Compound, Symmetry, System, Functional, Remark, Result
tetragonal ZrSiO4 (zirconium silicate), "I41/amd, #141", Pd at an interstitial site, r2SCAN with HSE06 band edges, a lower state may be missing; less sure for a partly filled d or f shell; the host's gap may be too narrow, (+/2+) charge transition level above the VBM 2.34 eV; (+/2+) charge transition level below the CBM 4.11 eV; (0/+) charge transition level above the VBM 3.41 eV; (0/+) charge transition level below the CBM 3.04 eV; (2-/0) charge transition level above the VBM 5.35 eV; (2-/0) charge transition level below the CBM 1.09 eV
cubic BN (boron nitride), "F-43m, #216", "Fe replacing B, net magnetization 4 μB (q = +1), 5 μB (q = 0), metastable geometry for q = +1", HSE, a lower electronic state was found, (0/+) charge transition level above the VBM 0.45 eV; (0/+) charge transition level below the CBM 5.34 eV
an extra Ir atom in amorphous Na2Si2O5, -, mean over cells' lowest sites, HSE06 on r2SCAN geometries, not checked against measurements; a learned potential made the glass, (2+/3+) charge transition level above the VBM 1.26 eV; (+/2+) charge transition level above the VBM 3.02 eV; (0/+) charge transition level above the VBM 3.51 eV; (-/0) charge transition level above the VBM 3.82 eV
α-calcium fluoride, -, "O replacing F complexed with La replacing Ca, energetically preferred configuration in each charge state", r²SCAN, not checked against measurements, (0/+) charge transition level above the VBM 1.89 eV; linear pressure coefficient of ε(+1/0) − E_VBM -9 meV/GPa; d[E_C − ε(+1/0)]/dP 76 meV/GPa
cubic yttrium oxide, "Ia-3, #206", "Bi replacing Y, Y site in a shell of 6 O, mean radius 2.28 Å, charge states +1 and 0 with net moments of 1 μB and 0 μB respectively", DD-r2SCAN, one charge is never the lowest (negative U), (0/+) charge transition level above the VBM 2.34 eV; (0/+) charge transition level below the CBM 4.48 eV
cubic Ga7AlAs8, "F-43m, #216", "Fe at an interstitial site, ordered alloy", HSE, "a lower state may be missing; spin-orbit coupling matters here, and is left out; less sure for a partly filled d or f shell; a charge may not be stable; this method missed its lab check", (+/2+) charge transition level above the VBM 0.11 eV; (+/2+) charge transition level below the CBM 1.37 eV
zinc-blende boron phosphide, -, Pd replacing B, r2SCAN with HSE06 band edges, less sure for a partly filled d or f shell, (0/+) charge transition level above the VBM 0.85 eV; (0/+) charge transition level below the CBM 1.11 eV; (-/0) charge transition level above the VBM 1.55 eV; (-/0) charge transition level below the CBM 0.41 eV
4H-silicon carbide, "P63mc, #186", "H at an interstitial site complexed with Ge replacing Si, at the k site of the Si sublattice, magnetization 0 μB (charge state +1) and 1 μB (charge state 0), metastable geometry in charge state +1", HISS, one charge is never the lowest (negative U); this method missed its lab check, (0/+) charge transition level above the VBM 2.75 eV; (0/+) charge transition level below the CBM 0.93 eV
bixbyite indium oxide, -, "O vacancy complexed with Hf replacing In, In site in a shell of 6 O, mean radius 2.19 Å, charge states +2 and +1 with net moments of 1 μB and 0 μB respectively", r²SCAN, the pair isn't bound at some charges; this method missed its lab check, (+/2+) charge transition level above the VBM 1.61 eV; (+/2+) charge transition level below the CBM 0.06 eV
monoclinic ZrO2, P21/c, "As on O's site, on the O site with 3 Zr neighbours at a mean 2.09 Å, net spin 1 μB at charge +2 and 0 μB at charge +1", HSE, it has rearranged away from the named sites; one charge is never the lowest (negative U), (+/2+) charge transition level above the VBM 2.75 eV; (+/2+) charge transition level below the CBM 2.54 eV
tetragonal Al2SbAs, "P-4m2, #115", "Ru replacing Al, ordered alloy", r2SCAN+rVV10 with HSE06 band edges, "spin-orbit coupling matters here, and is left out; less sure for a partly filled d or f shell", (0/+) charge transition level above the VBM 0.55 eV; (0/+) charge transition level below the CBM 0.78 eV; (-/0) charge transition level above the VBM 1.16 eV; (-/0) charge transition level below the CBM 0.17 eV
monoclinic BiSbTe3, "P2/m, #10", "As at an interstitial site, ordered alloy", HSE, "an unsure finite-size correction; a lower state may be missing; spin-orbit coupling matters here, and is left out; this method missed its lab check", (-/3+) charge transition level above the VBM 0.34 eV; (-/3+) charge transition level below the CBM 0.30 eV